Calculations on triclinic NiSbF5 (P-1, No. 2) with r2SCAN+U yield a mean on-site force constant Φ_ii of Ni of 230 N/m, a mean on-site force constant Φ_ii of Sb of 281 N/m and a mean on-site force constant Φ_ii of F of 115 N/m.
With r2SCAN+rVV10, we obtain for monoclinic Ag2CdSnSe2S2 (C2, No. 5) a mean on-site force constant Φ_ii of Ag of 51 N/m, a mean on-site force constant Φ_ii of Cd of 85 N/m, a mean on-site force constant Φ_ii of Sn of 200 N/m, a mean on-site force constant Φ_ii of Se of 116 N/m and a mean on-site force constant Φ_ii of S of 129 N/m.
With r2SCAN meta-GGA, we obtain for orthorhombic LaScS3 (Pnma, No. 62) a mean on-site force constant Φ_ii of La of 106 N/m, a mean on-site force constant Φ_ii of Sc of 139 N/m and a mean on-site force constant Φ_ii of S of 104 N/m.
Calculations on TbGa3 (P63/mmc) with r2SCAN meta-GGA yield a mean on-site force constant Φ_ii of Tb of 109 N/m and a mean on-site force constant Φ_ii of Ga of 87 N/m.
Calculations on triclinic ZnNiF4 (P-1, No. 2) with r2SCAN+U yield a mean on-site force constant Φ_ii of Zn of 181 N/m, a mean on-site force constant Φ_ii of Ni of 218 N/m and a mean on-site force constant Φ_ii of F of 124 N/m.
Calculations on rhombohedral ordered Ba0.5Ca0.5F (R-3m, No. 166) with r2SCAN meta-GGA yield a mean on-site force constant Φ_ii of Ba of 82 N/m, a mean on-site force constant Φ_ii of Ca of 70 N/m and a mean on-site force constant Φ_ii of F of 57 N/m.
With r2SCAN meta-GGA, we obtain for tetragonal YRh2Ge2 (I4/mmm, No. 139) a mean on-site force constant Φ_ii of Y of 76 N/m, a mean on-site force constant Φ_ii of Rh of 199 N/m and a mean on-site force constant Φ_ii of Ge of 184 N/m.
Calculations on rhombohedral ThHTeI (R3m, No. 160) with r2SCAN+rVV10 yield a mean on-site force constant Φ_ii of Th of 188 N/m, a mean on-site force constant Φ_ii of H of 47 N/m, a mean on-site force constant Φ_ii of Te of 99 N/m and a mean on-site force constant Φ_ii of I of 67 N/m.
Calculations on BaLaAgTe2S (Cmcm) with r2SCAN+rVV10 yield a mean on-site force constant Φ_ii of Ag of 50 N/m, a mean on-site force constant Φ_ii of Ba of 55 N/m, a mean on-site force constant Φ_ii of La of 105 N/m, a mean on-site force constant Φ_ii of Te of 80 N/m and a mean on-site force constant Φ_ii of S of 79 N/m.
Calculations on Ba3Ta4O12 (Im-3m) with r2SCAN meta-GGA yield a mean on-site force constant Φ_ii of Ba of 127 N/m, a mean on-site force constant Φ_ii of Ta of 398 N/m and a mean on-site force constant Φ_ii of O of 184 N/m.
Calculations on tetragonal LuCoGa5 (P4/mmm, No. 123) with r2SCAN meta-GGA yield a mean on-site force constant Φ_ii of Lu of 161 N/m, a mean on-site force constant Φ_ii of Co of 167 N/m and a mean on-site force constant Φ_ii of Ga of 107 N/m.
Calculations on tetragonal Si3C (P-4m2, No. 115) with r2SCAN meta-GGA yield a mean on-site force constant Φ_ii of Si of 270 N/m and a mean on-site force constant Φ_ii of C of 233 N/m.
Calculations on tetragonal Nb4N5 (I4/m, No. 87) with r2SCAN meta-GGA yield a mean on-site force constant Φ_ii of Nb of 252 N/m and a mean on-site force constant Φ_ii of N of 232 N/m.
Calculations on Sr2SnSe3F2 (Pnma) with r2SCAN meta-GGA yield a mean on-site force constant Φ_ii of Sr of 77 N/m, a mean on-site force constant Φ_ii of Sn of 203 N/m, a mean on-site force constant Φ_ii of Se of 104 N/m and a mean on-site force constant Φ_ii of F of 57 N/m.
Calculations on monoclinic Li3TaO4 (lithium orthotantalate) (C2/m, No. 12) with r2SCAN meta-GGA yield a mean on-site force constant Φ_ii of Li of 57 N/m, a mean on-site force constant Φ_ii of Ta of 534 N/m and a mean on-site force constant Φ_ii of O of 215 N/m.
Calculations on monoclinic K2Sc2SnS6 (C2/m, No. 12) with r2SCAN+rVV10 yield a mean on-site force constant Φ_ii of K of 37 N/m, a mean on-site force constant Φ_ii of Sc of 132 N/m, a mean on-site force constant Φ_ii of Sn of 170 N/m and a mean on-site force constant Φ_ii of S of 112 N/m.
With r2SCAN meta-GGA, we obtain for tetragonal KAgO (I4/mmm, No. 139) a mean on-site force constant Φ_ii of K of 45 N/m, a mean on-site force constant Φ_ii of Ag of 156 N/m and a mean on-site force constant Φ_ii of O of 149 N/m.
With r2SCAN+U, we obtain for triclinic NiV2Te2O10 (P-1, No. 2) a mean on-site force constant Φ_ii of Ni of 166 N/m, a mean on-site force constant Φ_ii of V of 559 N/m, a mean on-site force constant Φ_ii of Te of 395 N/m and a mean on-site force constant Φ_ii of O of 232 N/m.
Calculations on orthorhombic CuPtGaO4 (Imma, No. 74) with r2SCAN meta-GGA yield a mean on-site force constant Φ_ii of Cu of 55 N/m, a mean on-site force constant Φ_ii of Pt of 649 N/m, a mean on-site force constant Φ_ii of Ga of 262 N/m and a mean on-site force constant Φ_ii of O of 223 N/m.
Calculations on monoclinic As2SeS2 (P2_1/c, No. 14) with r2SCAN+rVV10 yield a mean on-site force constant Φ_ii of As of 163 N/m, a mean on-site force constant Φ_ii of Se of 113 N/m and a mean on-site force constant Φ_ii of S of 126 N/m.
Calculations on monoclinic YIn3S6 (P2_1/m, No. 11) with r2SCAN meta-GGA yield a mean on-site force constant Φ_ii of Y of 114 N/m, a mean on-site force constant Φ_ii of In of 116 N/m and a mean on-site force constant Φ_ii of S of 112 N/m.
Calculations on Cd2Br3F (C2/m) with r2SCAN+rVV10 yield a mean on-site force constant Φ_ii of Cd of 98 N/m, a mean on-site force constant Φ_ii of Br of 65 N/m and a mean on-site force constant Φ_ii of F of 73 N/m.
Calculations on monoclinic Na5GeP3 (P2_1/c, No. 14) with r2SCAN meta-GGA yield a mean on-site force constant Φ_ii of Na of 35 N/m, a mean on-site force constant Φ_ii of Ge of 174 N/m and a mean on-site force constant Φ_ii of P of 101 N/m.
Calculations on monoclinic BaCl2·2H2O (P2_1/c, No. 14) with r2SCAN meta-GGA yield a mean on-site force constant Φ_ii of Ba of 80 N/m, a mean on-site force constant Φ_ii of O of 546 N/m, a mean on-site force constant Φ_ii of H of 265 N/m and a mean on-site force constant Φ_ii of Cl of 42 N/m.
Calculations on rhombohedral InCr(BO3)2 (R-3, No. 148) with r2SCAN+U yield a mean on-site force constant Φ_ii of In of 253 N/m, a mean on-site force constant Φ_ii of Cr of 371 N/m, a mean on-site force constant Φ_ii of B of 619 N/m and a mean on-site force constant Φ_ii of O of 353 N/m.
Calculations on MoOF3 (Cm) with r2SCAN+U+rVV10 yield a mean on-site force constant Φ_ii of Mo of 689 N/m, a mean on-site force constant Φ_ii of O of 286 N/m and a mean on-site force constant Φ_ii of F of 156 N/m.
Calculations on NaZnHSe (R-3m) with r2SCAN meta-GGA yield a mean on-site force constant Φ_ii of Na of 26 N/m, a mean on-site force constant Φ_ii of Zn of 117 N/m, a mean on-site force constant Φ_ii of H of 68 N/m and a mean on-site force constant Φ_ii of Se of 111 N/m.
With r2SCAN+rVV10, we obtain for orthorhombic ZrSnSeS3 (Pmn2_1, No. 31) a mean on-site force constant Φ_ii of Zr of 142 N/m, a mean on-site force constant Φ_ii of Sn of 155 N/m, a mean on-site force constant Φ_ii of Se of 116 N/m and a mean on-site force constant Φ_ii of S of 113 N/m.
Calculations on orthorhombic NbF5 (niobium pentafluoride) (Pmc2_1, No. 26) with r2SCAN+rVV10 yield a mean on-site force constant Φ_ii of Nb of 746 N/m and a mean on-site force constant Φ_ii of F of 172 N/m.
With r2SCAN meta-GGA, we obtain for fluorite-type PtSn2 a mean on-site force constant Φ_ii of Pt of 100 N/m and a mean on-site force constant Φ_ii of Sn of 115 N/m.
Calculations on Y2NiRhO6 (P21/c) with r2SCAN+U yield a mean on-site force constant Φ_ii of Y of 190 N/m, a mean on-site force constant Φ_ii of Ni of 209 N/m, a mean on-site force constant Φ_ii of Rh of 529 N/m and a mean on-site force constant Φ_ii of O of 183 N/m.
Calculations on cubic K3BiO3 (I-43m, No. 217) with r2SCAN meta-GGA yield a mean on-site force constant Φ_ii of K of 46 N/m, a mean on-site force constant Φ_ii of Bi of 318 N/m and a mean on-site force constant Φ_ii of O of 123 N/m.